Calculated properties

[LDA] Y4Ag2InGa (space group R-3m), (11-20) surface, 7.7 Å film: electron work function = 3.94 eV
[HSE06] TaRh2Al, slab cut parallel to the (110) plane, ~10 Å thick: electron work function = 4.64 eV
[HSE06] MoIr (space group P4/mmm), (110) surface, 7.7 Å film: electron work function = 4.71 eV
[PBEsol] MnFe4Ni5 (space group P4/m), (110) surface, 3.9 Å film: electron work function = 4.33 eV
[BLYP] PtPdAgB (space group R3m), (11-20)-oriented surface, film thickness 7.7 Å: electron work function = 4.41 eV
[PBEsol] Ca2Rh (space group I4/mcm), (1 0 1)-oriented surface, film thickness 9.2 Å: electron work function = 2.92 eV
[PBEsol] Ru4FeIr4 (space group I4/mmm), (110) surface, 11.3 Å film: electron work function = 5.26 eV
[PBEsol] Hf2ZrTiN2 (space group Amm2), (0 1 0)-oriented surface, film thickness 15.0 Å: electron work function = 3.62 eV
[MS-PBEl] Be2Ru (space group P6_3/mmc), (10-10)-oriented surface, film thickness 3.7 Å: electron work function = 4.50 eV
[r²SCAN+rVV10] HfRhNiZn (space group I-4m2), (1 0 0)-oriented surface, film thickness 8.1 Å: electron work function = 4.37 eV
[AM05] Rh2Ga2Ge (space group P-3m1), (10-10)-oriented surface, film thickness 3.6 Å: electron work function = 4.23 eV
[optB88-vdW] Cs2NbCl4I2 (space group I4/mmm), (1 0 0)-oriented surface, film thickness 15.4 Å (remark: doubtful): electron work function = 4.51 eV
[PBEsol] β-tungsten monoboride (space group Cmcm), (1 0 0)-oriented surface, film thickness 7.9 Å: electron work function = 4.88 eV
[r2SCAN] Cs2TcBr4I2 (space group I4/mmm), (1 0 0)-oriented surface, film thickness 11.7 Å: electron work function = 5.56 eV
[r2SCAN] La4PdAg3 (space group P4/mmm), (1 1 0)-oriented surface, film thickness 7.9 Å: electron work function = 2.90 eV
[PBEsol] barium cobaltate (space group Cmcm), (0 1 0)-oriented surface, film thickness 9.6 Å (remark: doubtful): electron work function = 3.32 eV
[PBEsol] La2Pt6Zn, slab cut parallel to the (0001) plane, with a thickness of about 12 Å, orientation given in the ordered crystal's own axes (remark: doubtful): electron work function = 4.96 eV
[r2SCAN] Nb4Ru5Zn (space group P4/mmm), (101) surface, 12.3 Å film: electron work function = 3.90 eV
[PBEsol] Nb3N (space group Pnma), (1 0 0)-oriented surface, film thickness 11.0 Å: electron work function = 3.72 eV
[r2SCAN] YbAg2Si2 (space group I4/mmm), (1 0 0)-oriented surface, film thickness 8.3 Å: electron work function = 4.05 eV
[HSE06] HPbOI, phosphorus incorporated on the oxygen sublattice in a sheet, with 25% phosphorus (remark: doubtful: the run may have ended in a false, metastable or unconverged electronic or spin state): electron work function = 4.84 eV
[r²SCAN+SOC] SrLaPt2As2 (space group P-3m1), (11-20)-oriented surface, film thickness 6.4 Å: electron work function = 3.88 eV
[HSEsol] Y5ZrSb6 (space group C2/m), (0 1 0)-oriented surface, film thickness 6.4 Å: electron work function = 3.56 eV
[HSE06] MoPd2 (space group R-3m), (0001)-oriented surface, film thickness 13.5 Å: electron work function = 4.14 eV
[PBEsol+SOC] Mn2Fe5Al (space group I4/mmm), (1 0 0)-oriented surface, film thickness 3.9 Å (remark: doubtful): electron work function = 4.84 eV
[HSE03] YCuPb (space group P6_3mc), (10-10)-oriented surface, film thickness 15.8 Å: electron work function = 4.37 eV
[r2SCAN] VCr3 (space group Cmcm), (001) surface, 4.0 Å film: electron work function = 4.67 eV
[PBEsol] Ti4VIr3 (space group I4/mmm), (1 0 0)-oriented surface, film thickness 4.3 Å: electron work function = 4.35 eV
[HSE06] Ta8Ru (space group I4/mmm), (1 1 0)-oriented surface, film thickness 13.8 Å: electron work function = 4.95 eV
[PBEsol+SOC] CaMnRhP2 (space group I-4m2), (1 0 0)-oriented surface, film thickness 3.9 Å: electron work function = 3.55 eV
[LDA] Ti3Sb (space group I4/mcm), (1 0 1)-oriented surface, film thickness 11.6 Å: electron work function = 3.47 eV
[r2SCAN] Ru2GeSi (space group P2_1), (0 0 1)-oriented surface, film thickness 9.5 Å: electron work function = 4.61 eV